| compound | system | functional | remark | length of the new Si-Cl bond in the product [Å] |
|---|---|---|---|---|
| NH2-terminated α-cristobalite SiO2(101) at 4.9 NH2 nm⁻² | etch step (*O)3Si(NH2) + HCl(g) → (*O)3SiCl + NH3(g) (HCl replacing NH2), periodic slab with a lateral area of 1.63 nm² | r2SCAN+rVV10 | the surface is metastable, as it has a lower form | 2.05 |